Task: estimate the rev-vdW-DF2 result for an ordered monolayer of the amine C12H27N (R-NH2 → RNH2*, R = dodecyl) on (110) face of bare molybdenum (remark: this kind of calculation missed its lab check).
Answer: most stable coverage by energy per molecule (among 3.58, 4.09 and 4.77) 3.58 molecules/nm²

Task: estimate the BEEF-vdW on rev-vdW-DF2 geometries result for an ordered monolayer of the alkyne C20H38 (R-C≡CH → RCC* + ½ H2, R = octadecyl) on (0001) face of bare ruthenium (remark: this kind of calculation missed its lab check).
Answer: most stable coverage by energy per molecule (among 3.97, 4.54 and 5.29) 5.29 molecules/nm²

Task: estimate the r2SCAN+rVV10 on rev-vdW-DF2 geometries result for an ordered monolayer of the sulfonic acid C8H18O3S (R-SO3H → RSO3* + H*, R = octyl, H* on a surface anion) on clean (111) facet of Cu2O (remark: this kind of calculation missed its lab check; a non-stoichiometric surface may be more stable; at one density or more, not every molecule is bonded to the surface; at one density or more, protons moved, so the layer isn't quite the equation's product; at one density or more, includes a rearrangement of the surface).
Answer: grafting density σ with the lower energy per molecule (tested at 3.23 and 4.84) 3.23 molecules/nm²

Task: estimate the r2SCAN+rVV10 on rev-vdW-DF2 geometries result for an ordered monolayer of the phosphonic acid C12H11O3P (R-PO(OH)2 → RPO3H* + H*, R = biphenyl-4-yl, H* on a surface anion) on bare anatase TiO2(101) (remark: this kind of calculation missed its lab check; at one density or more, not every molecule is bonded to the surface; at one density or more, protons moved, so the layer isn't quite the equation's product).
Answer: most stable coverage by energy per molecule (among 2.58, 3.45 and 5.17) 3.45 molecules/nm²

Q: What does optB88-vdW on rev-vdW-DF2 geometries give for an ordered monolayer of the phosphonic acid C18H39O3P (R-PO(OH)2 → RPO3H* + H*, R = octadecyl, H* on a surface anion) on bare α-Al2O3(0001) (remark: this kind of calculation missed its lab check; at one density or more, protons moved, so the layer isn't quite the equation's product; at one density or more, includes a rearrangement of the surface)?
A: The most stable coverage by energy per molecule (among 2.56, 3.41 and 5.11) is 2.56 molecules/nm².

Task: estimate the r2SCAN+rVV10 on rev-vdW-DF2 geometries result for an ordered monolayer of the alkyne C10H18 (R-C≡CH → RCC* + ½ H2, R = octyl) on bare Cu(111) (remark: this kind of calculation missed its lab check).
Answer: most stable coverage by energy per molecule (among 3.64, 4.55 and 5.21) 3.64 molecules/nm²

Task: estimate the BEEF-vdW on rev-vdW-DF2 geometries result for an ordered monolayer of the phosphonic acid C8H19O3P (R-PO(OH)2 → RPO3* + H2, R = octyl) on (110) face of bare tungsten (remark: this kind of calculation missed its lab check).
Answer: most stable coverage by energy per molecule (among 3.54, 4.04 and 4.72) 3.54 molecules/nm²

Task: estimate the rev-vdW-DF2 result for an ordered monolayer of the amine C12H27N (R-NH2 → RNH2*, R = dodecyl) on clean monoclinic HfO2(001) (remark: this kind of calculation missed its lab check; at one density or more, includes a rearrangement of the surface).
Answer: grafting density σ with the lower energy per molecule (tested at 2.53 and 3.79) 2.53 molecules/nm²

Q: What does r2SCAN+rVV10 on rev-vdW-DF2 geometries give for an ordered monolayer of the thiol C4H10S (R-SH → RS* + ½ H2, R = butyl) on (111) face of bare iridium (remark: this kind of calculation missed its lab check)?
A: The most stable coverage by energy per molecule (among 3.93, 4.49 and 5.24) is 3.93 molecules/nm².

Q: What does r2SCAN+rVV10 on rev-vdW-DF2 geometries give for an ordered monolayer of the phosphonic acid C8H19O3P (R-PO(OH)2 → RPO3H* + ½ H2, R = octyl) on (111) face of bare silver (remark: this kind of calculation missed its lab check)?
A: The most stable coverage by energy per molecule (among 3.47, 3.97 and 4.63) is 3.97 molecules/nm².

Q: What does optB88-vdW on rev-vdW-DF2 geometries give for an ordered monolayer of the thiol C8H18S (R-SH → RS* + H*, R = octyl, H* on a surface anion) on bare rutile SnO2(110) (remark: this kind of calculation missed its lab check; sensitive to the slab's thickness; at one density or more, the slab's gap closes, so charge may pass between its sides)?
A: The most stable coverage by energy per molecule (among 2.33, 3.11 and 4.66) is 2.33 molecules/nm².

Q: What does BEEF-vdW on rev-vdW-DF2 geometries give for an ordered monolayer of the phosphonic acid C11H23O3P (R-PO(OH)2 → RPO3H* + ½ H2, R = undec-10-enyl) on (0001) face of bare cobalt (remark: this kind of calculation missed its lab check)?
A: The most stable coverage by energy per molecule (among 3.17, 3.81 and 4.76) is 4.76 molecules/nm².